F-43m InAs with [Si_As] = 1.1×10²¹ cm⁻³ (6.25% of As sites), periodic array of neutral dopants, at the undoped r2SCAN+rVV10 lattice, no spin-orbit coupling; HSE06 on r2SCAN geometries (remark: not checked against measurements); Fermi velocity relative to that of the undoped band, corrected for supercell zone folding 1.04; spectral weight of the unfolded band at the Fermi surface 82 %; Si-derived fraction of the band at the Fermi level E_F 8.2 %; replaced-atom character of the undoped band at the Fermi surface 4.5 %
alpha-Al2O3, Fe incorporated on the Al sublattice (Fe_Al), charge 0, spin 5/2, about C3 symmetry, nucleus: Al with 6 O at 1.85 to 1.98 Å, 3.47 Å from the atom with the most spin, mean of 3 alike; DFT-HSE06; atomic spin population (Voronoi partitioning) 0.003 electrons; N_s↑ − N_s↓ in the atom's PAW sphere 0.001 electrons; local p-channel spin population (PAW-sphere projection) 0.001 electrons; d-projected spin magnetization within the atom's PAW sphere 0.001 electrons
wurtzite-type ZnO containing Al at 12.5% of cation sites and charge-balancing cation vacancies at 6.25% of cation sites, stress-free, one quasi-random Zn39Al6O48 cell; r2SCAN+rVV10 (remark: this method missed its lab check); ε_xx^∞ (x ⊥ c) 3.90; high-frequency relative permittivity ε_∞ along c 3.97
monoclinic P21/c HfO2 with 12.5% cation-site In doping and 3.12% of O sites vacant for charge compensation, stress-free, one quasi-random Hf28In4O62 cell; DFT-PBEsol (remark: not checked against measurements); ⟨ε_∞⟩ 4.86
the reaction Co(cyclo[C(CHCH3)CHCHCHCH])* → Co* + cyclo[C(CHCH3)CHCHCHCH]* on Si-terminated CoSi2(111); harmonic transition-state theory on r2SCAN+rVV10//rev-vdW-DF2 (remark: the same calculation in rev-vdW-DF2 missed its lab check on barriers; the program warned about an electronic state); lg(k_fwd/s⁻¹) at 200 °C -0.9; lg(k_fwd/s⁻¹) at 300 °C 1.5; lg(k_fwd/s⁻¹) at 400 °C 3.2; log10(k_rev/s⁻¹) at 300 °C, per site at unit coverages 6.9
ScPtGa [Pnma, #62], r2SCAN structure, axes b < a < c; PBEsol + Boltzmann transport with a constant mean free path (remark: the same calculation in r2SCAN missed its lab check; a component's sign depends on the scattering that is assumed; so anisotropic that a polycrystal's value can lie far from the mean); ordinary Hall coefficient R_0 at 295 K in a weak field parallel to a (negative for electron-like carriers) 3.20 ×10⁻¹⁰ m³/C; ordinary R_H at 295 K (H ∥ b, low-field limit, negative if electron-like) -0.164 ×10⁻¹⁰ m³/C; ordinary Hall coefficient R_0 in the low-field limit (T = 295 K, H ∥ c, negative for electrons) -0.782 ×10⁻¹⁰ m³/C; ordinary ⟨R_H⟩ (295 K, B → 0, orientation average) 0.753 ×10⁻¹⁰ m³/C
antipolar orthorhombic Pbca ZrO2 with a cobalt cation fraction of 3.12% and a compensating oxygen-vacancy concentration of 1.56% of O sites, stress-free, one quasi-random Zr31CoO63 cell; DFT (LDA) (remark: not checked against measurements); energy relative to the polar o-phase (Pca2_1) -10.1 meV per formula unit
amorphous In-Ga-Zn oxide (In:Ga:Zn = 4:2:3), Zn atom (bonded to 5 O; to 4 O without the defect; 3.55 Å from the defect) at an O vacancy (charge +2; the missing O was bonded to 2 In, 1 Ga and 1 Zn; nearest metals Zn at 1.8 Å, Ga at 2.5 Å, In at 2.6 Å, In at 2.7 Å and Zn at 3.5 Å); DFT-r2SCAN (remark: such values missed their lab check; a learned potential made the glass; the structure isn't a minimum in HSE06; the sign means little, as η is near 1); ⁶⁷Zn NQCC (C_Q) -18.0 MHz; EFG tensor asymmetry 0.96
wurtzite GaN, interstitial H atom next to a native N interstitial (H_i–N_i), charge +1, spin 1/2, about C1 symmetry, nucleus: Ga with 4 N at 1.89 to 1.97 Å, 2.74 Å from the atom with the most spin; PBEsol on HSE06 geometries; e²qQ/h for ⁶⁹Ga 43.9 MHz; atomic spin population (Voronoi partitioning) 0.025 electrons
As + Y system (two neutral atoms in free space), lowest electronic state found, relative to the separate atoms; scalar-relativistic CCSD(T) (remark: not checked against measurements; less sure, as one determinant describes the pair poorly); two-body interaction energy at 1.4 Å separation 31.24 eV
C [Fd-3m, #227], substitutional Ag (Ag_C); DFT-HSE06 (remark: less sure for a partly filled d or f shell; the host's gap may be too narrow); ε(2+/+) − E_v 0.38 eV; E_c − ε(2+/+) 4.92 eV; ε(+/0) − E_v 1.42 eV; E_c − ε(+/0) 3.88 eV; ε(0/-) − E_v 3.37 eV; E_c − ε(0/-) 1.92 eV
amorphous Si3N4 with 4.3 NH2 and 4.3 NH per 100 Å² of surface, tetrakis(ethylmethylamido)hafnium adsorbed on a full inhibitor layer of acetylacetone (enol) (bound by Hacac + NH2* → C5H7O2* + NH3; 3.4 per nm²), less one molecule per cell,, 1.16 nm² cell; rev-vdW-DF2//r2SCAN+rVV10 (remark: not checked against measurements; crowded by its periodic images; one patch of a glass that a learned potential made; the slab has a lower form); non-dissociative adsorption energy (negative if bound) -0.99 eV
hydroxylated monoclinic ZrO2(-111), with 4.5 bridging OH per nm², reaction C5H7O2* + H2O → Hacac + OH* at a full inhibitor layer of acetylacetone (enol) (bound by Hacac + OH* → C5H7O2* + H2O; 3.0 per nm²), 1.33 nm² cell, gas at 10 Pa; transition-state theory on ωB97M-V//r2SCAN+rVV10 (remark: r2SCAN+rVV10 missed its lab check on layers' densities and losses; an upper limit); E_a(from adsorbed state, 250 °C) in the Arrhenius rate law 1.57 eV; log10 of the forward rate constant from the adsorbed state (s⁻¹) at 250 °C -2.7; base-10 logarithm of the reactive sticking coefficient, 250 °C -12.4
F-adsorbed Cu(110) (θ = 5.6 F/nm², initially adsorbate-free surface), removal of one surface atom as CuF2(g), 0.72 nm² cell; rev-vdW-DF2//r2SCAN+rVV10 (remark: not checked against measurements; an upper bound); E_rem, lowest value among the sites found, any ligands sourced from the surface 3.92 eV
bare amorphous InGaZnO4, surface Zn atom (bonded to 4 O; 1.6 Å below the adsorbate-free surface's top heavy atom) beside the adsorbed product of the step Ta(NMe2)5 → Ta(NMe2)4* + NMe2*, coverage 0.86 per nm²; PBEsol ΔSCF on r2SCAN+rVV10 geometries (remark: its lab check passed, but had no case like this; one small patch, and a learned potential made the glass; its calibration, in a metal, may not carry over; the product may have lower forms); Zn 2p3/2 core-electron binding energy (CEBE) from the adsorbate-free substrate's vacuum level on a scale anchored to one measured line 1026.93 eV
Q³ α-cristobalite SiO2(101) surface (4.9 SiOH nm⁻²), band of the C-C stretch of CH bonded to two C (mixed with the bend of CH bonded to two C; the highest in wavenumber of 4 such; 2 modes per cell) at the reacting site after the step O-H* + SiPh(OMe)3 → O-SiPh(OMe)2* + MeOH, 1.6 nm² cell; r2SCAN+rVV10 (remark: such values missed their lab check in r2SCAN+rVV10; the product may have lower forms); minimum harmonic wavenumber among the band's modes 1606 1/cm; maximum harmonic wavenumber among the band's modes 1630 1/cm
reaction Ru(C6H6)(chd)(g) + 5 CH3CH2OH(g) → Ru(s) + 5 CH3CHO(g) + 6 C2H4(g), chd: 1,3-cyclohexadiene; r2SCAN+rVV10//rev-vdW-DF2 (remark: this method missed its lab check, putting depositions too far uphill); ZPE-uncorrected reaction energy (electronic energies only) 5.42 eV; reaction free energy at 200 °C with each gas at 1 bar 0.39 eV; reaction free energy at 300 °C with each gas at 1 bar -0.50 eV; reaction free energy at 400 °C with each gas at 1 bar -1.39 eV
polar orthorhombic (Pca21) Hf0.5Zr0.5O2 with Er on 12.5% of the cation sites and compensating vacancies on 3.12% of the O sites, stress-free, one quasi-random Hf14Zr14Er4O62 cell; DFT-r2SCAN (remark: not checked against measurements); Hill-averaged bulk modulus 203 GPa; Hill shear modulus, G_H 90 GPa
gas-phase dissociative ionization e⁻ + MoF5(NHMe) → MoF5⁺ + NHMe + 2 e⁻; PBE0-D3(BJ)//ωB97X-D3(BJ) (remark: not checked against measurements); 0 K thermochemical limit for the reaction 12.17 eV
non-crystalline Si4O5N2, one CH4 molecule, at one cell's bottleneck, in a ring of 8 Si, 3 N and 5 O atoms, centred 1.9 Å from the nearest atom of the undisturbed glass, closest contact H to O 2.10 Å, at the transition state; r2SCAN+rVV10 (remark: a learned potential made the glass); net Bader charge on the molecule -0.01 e; maximum intramolecular bond distance 1.090 Å; displacement of the most displaced atom of the amorphous host 0.74 Å; distortion energy of the glass matrix 0.72 eV
amorphous In-Ga-Zn oxide (In:Ga:Zn = 2:1:1), In atom (neighbours O at 2.04, 2.04, 2.18, 2.18 and 2.29 Å; nearest metal Zn at 2.92 Å; 2.57 Å from the defect) at interstitial H (charge +1; as a hydroxyl; nearest metals In at 2.6 Å, Ga at 2.6 Å, In at 2.7 Å, Ga at 2.8 Å and In at 2.8 Å); DFT-r2SCAN (remark: such values missed their lab check, which had only other elements; a learned potential made the glass); ¹¹⁵In quadrupolar coupling constant C_Q -291 MHz; EFG tensor asymmetry 0.62
(CH3)2NNH2 on Mo/N-terminated β-Mo2N(001); rev-vdW-DF2 (remark: this method missed its lab check); E_ads (negative if bound) -1.85 eV; formation energy relative to CH4(g), NH3(g) and H2(g) 1.54 eV
a bilayer of GaSe-type Ga2SSe (Se-Ga-Ga-S from the bottom) on H-MoTe2 sliding from AbA BccB to AbA CaaC stacking, sites lettered from the bottom, anions in capitals, strained to a common lattice; r2SCAN+rVV10 (remark: not checked against measurements); interlayer binding energy (in AbA BccB stacking) 17.97 meV/Å²; sliding barrier (out of AbA BccB stacking) 17.56 meV per unit cell; sliding barrier per area (out of AbA BccB stacking) 1.564 meV/Å²; sliding barrier (out of AbA CaaC stacking) 10.30 meV per unit cell
amorphous In-Ga-Zn oxide (In:Ga:Zn = 3:1:2), O atom (bonded to 2 In and 1 Ga; 2.51 Å from the defect) at an O vacancy (charge 0; the missing O was bonded to 1 In, 2 Ga and 1 Zn; nearest metals In at 1.7 Å, Ga at 2.0 Å, Zn at 2.1 Å, Ga at 2.2 Å and In at 3.7 Å); HSE06 on r2SCAN geometries (remark: such values missed their lab check; a learned potential made the glass; it may ionize in a larger cell; the sign means little, as η is near 1); oxygen-17 quadrupolar coupling C_Q 4.23 MHz
gaseous Ni(EtCp), name: (ethylcyclopentadienyl)nickel; PBE0-D3(BJ)//ωB97X-D3(BJ) (remark: a ground state's spin is unsure); ionization energy (adiabatic) 6.50 eV
N at the Σ5 (210)[001] symmetric tilt grain boundary in fcc Rh, interstitial, 3.1 solute atoms per nm²; PBEsol + Landauer transport (remark: the same calculation in r2SCAN missed its lab check on pure metals' clean boundaries); additional specific resistance due to the solute 0.088 fΩ m²; specific resistance 0.405 fΩ m²; R̄ 48.7 %; Landauer conductance per unit area 1.201 ×10¹⁵ S/m²
conversion of Ta(NH2)F2* to Ta(HF)(NH)F* on N-terminated ε-TaN(10-11); harmonic transition-state theory on optB88-vdW//rev-vdW-DF2 (remark: the same calculation in rev-vdW-DF2 missed its lab check on barriers); lg(k_fwd/s⁻¹) at 200 °C -7.8; lg(k_fwd/s⁻¹) at 300 °C -4.0; lg(k_fwd/s⁻¹) at 400 °C -1.4; log10 of the reverse rate coefficient in s⁻¹ at 300 °C 8.5
rutile TiO2 with 2 Ti replaced by Al and 1 oxygen vacancy in a supercell of 16 formula units, lowest arrangement found, stress-free, space group Fmm2, the ideal rutile cell's axes a ≤ b, single domain at 0 K and fixed strain; r2SCAN+rVV10 with PBEsol's Born charges and ε∞ (remark: this method missed its lab check; a very soft mode makes the permittivity uncertain along one axis; functionals disagree over twofold along one direction; functionals disagree on whether it's polar; the cell is polar, so this may be a frozen ferroelectric's response; undoped rutile TiO2 comes out much too soft); min. principal dielectric constant (static) 63.1; principal static dielectric constant ε_2 (ε_1 ≤ ε_2 ≤ ε_3) 130; largest principal component of the total (electronic + ionic) static dielectric tensor 950
V_Ru on RuAl(111) (CsCl prototype, Al termination), ideal cut, lowest-energy termination; RPBE + transition-state theory with r2SCAN vibrations (remark: the same calculation in r2SCAN missed its lab check on pure metals' adatoms; this ideal face wouldn't be stable in equilibrium; uses lower magnetic states in which it wasn't relaxed); log10 of the defect diffusivity in cm²/s at 300 °C -19.0
the reaction CCCH2CH(O)O* → CCCH2CHO* + O* on W(110); harmonic transition-state theory on r2SCAN+rVV10//rev-vdW-DF2 (remark: the same calculation in rev-vdW-DF2 missed its lab check on barriers); lg(k_fwd/s⁻¹) at 200 °C 7.7; lg(k_fwd/s⁻¹) at 300 °C 8.8; lg(k_fwd/s⁻¹) at 400 °C 9.5; log10(k_rev/s⁻¹) at 300 °C, per site at unit coverages -0.5
a-In-Ga-Zn-O (In:Ga:Zn = 1:3:2) containing an O_i defect, at a site where it rests at charge 0 as a peroxide ion, with O bonded to Ga at 1.88 Å, Zn at 2.08 Å, and O bonded to Ga at 1.84 Å; HSE06 (relaxed in HSE06) (remark: a learned potential made the glass; not checked against measurements, and a related check on crystals missed; the RPA puts such levels lower in energy; one site in one model); E_c − ε(0/2-) 1.33 eV
H-covered Si(001)-2×1, with one P atom just under the site, reaction GeH4(g) + H* → GeH3* + H2(g) (exchange with a surface group; the molecule's Ge atom gives one of its own H atoms to the leaving group, and takes the surface's) at a surface Si atom, 2.36 nm² cell; r2SCAN+rVV10 (remark: not checked against measurements; other bonds change too; the product isn't quite the equation's); overall reaction energy, from separated reactants to separated products 1.03 eV; reaction energy from separated reactants to adsorbed products, before desorption 1.01 eV; E_des (product) 0.02 eV